Simulation summary

low-density amorphous InGaZnO₄ (5.24 g/cm³), O atom (bonded to 2 Ga and 2 Zn; 3.72 Å from the defect) at interstitial H (charge +1; as a hydroxyl; nearest metals Ga at 2.4 Å, Zn at 2.4 Å, In at 3.1 Å, Ga at 3.3 Å and Ga at 3.3 Å) by r²SCAN (remark: not checked against measurements; a learned potential made the glass; without the cell's charged background, about 0.2 eV higher per unit of positive charge; with the core hole its sign may differ) → initial-state chemical shift of the O 1s binding energy from its mean in the defect-free film 0.56 eV, O 1s binding energy shift in the initial-state approximation, relative to the same atom without the defect -0.07 eV